Simulation summary

AM05 predicts that matlockite (PbFCl) (space group P4/nmm) (at 2 GPa) has an average electron effective mass of 0.41 m_0.
DFT-LDA predicts that ordered Al0.25In0.75N (space group Cm) has an average electron effective mass of 0.08 m_0.
DFT (PBE) predicts that Cs2CdPbBr6 (space group Fm-3m) has an average electron effective mass of 0.27 m_0.
DFT (PBE) gives ZrGeSi2O8 (space group C2) an average electron effective mass of 0.72 m_0.
DFT-LDA predicts that CsKHCl (space group P4mm) (-1.2% uniaxial strain along [001]) has an average electron effective mass of 0.77 m_0.
DFT (PBEsol) gives a sheet of GaGe2SbS5 (on the lattice of ScGe2SbS5) an average electron effective mass of 0.17 m_0.
GLLB-SC gives ordered MoSe0.5S1.5 (space group P3m1) (+1.6% biaxial strain in the (0001) plane) an average electron effective mass of 0.57 m_0.
revPBE predicts that Au3AgO2 (space group R-3m) (-1.5% biaxial strain in the (0001) plane) has an average electron effective mass of 0.95 m_0.
r2SCAN meta-GGA gives CaCO3 (space group Pnma) (-0.8% biaxial strain in the (001) plane) an average electron effective mass of 1.29 m_0.
DFT (PBEsol) predicts that ordered Cd0.5Zn0.5TiO3 (space group R3) (+1% biaxial strain in the (0001) plane, other dimensions held) has an average electron effective mass of 3.20 m_0.
r2SCAN+D4 gives a 2D slab of Sb2Se2Te (+2.25% uniaxial strain in its plane, at right angles to a shortest lattice vector) an average electron effective mass of 0.12 m_0.
TPSS predicts that SnNa2Cl6 (space group Fm-3m) has an average electron effective mass of 0.49 m_0.
DFT (PBE) gives AlGa2N3 (space group P3m1) (+1.5% biaxial strain in the (0001) plane) an average electron effective mass of 0.20 m_0.
DFT (PBE) gives RbTl5Cl5Br (space group Pmmm) (-2.4% biaxial strain in the (001) plane, other dimensions held) an average electron effective mass of 0.36 m_0.
RPBE gives PbCd2S3 (space group Cc) (Cc order) (remark: doubtful) an average electron effective mass of 0.98 m_0.
r2SCAN meta-GGA gives NaBaTiBiO6 (space group F-43m) an average electron effective mass of 0.34 m_0.
GLLB-SC predicts that NaSbTe2 (space group R-3m) (+3.6% uniaxial strain along [0001]) has an average electron effective mass of 0.17 m_0.
DFT (PBE) gives MgHgZn2Te4 (space group Cm) an average electron effective mass of 0.06 m_0.
DFT (PBE) predicts that BiNbO4 (space group Cmmm) has an average electron effective mass of 0.54 m_0.
r2SCAN meta-GGA gives ZrLaNO2 (space group I212121) an average electron effective mass of 0.67 m_0.
DFT (PBEsol) gives Al7As3PSb3 (space group P1) (remark: doubtful) an average electron effective mass of 0.32 m_0.
In experiments on TiO2 (anatase, I41/amd) at ambient pressure, the electron mass is 1 m_e (single crystal). DFT (PBE) predicts that TiO2-II (space group Pbcn) (at 6 GPa) (remark: doubtful) has an average electron effective mass of 2.06 m_0.
DFT (PBEsol) predicts that Al4N3P (space group P-6m2) (remark: doubtful: the gap is so narrow that the bands may be inverted) has an average electron effective mass of 0.07 m_0.
DFT (PBEsol) predicts that ordered Sc0.5Al0.5N (space group Cm) (-1% biaxial strain in the (010) plane) has an average electron effective mass of 1.10 m_0.